According to r²SCAN on r²SCAN+rVV10 geometries, a surface Ru atom (bonded to 9 Ru, and to Cl of the adsorbate; level with the adsorbate-free surface's top heavy atom; one of 7 alike) beside the adsorbed product of the step TiCl4 → TiCl3* + Cl* on clean (0001) surface of ruthenium (surface coverage 0.99 nm⁻²) (remark: the product may have lower forms) has a Bader charge of Ru (ground state) of 0.04 e, a Bader charge of Ru (with the core hole, counting its charge) of -0.23 e and a range of the initial-state Ru 3d5/2 shifts over the like atoms (highest less lowest) of 0.10 eV.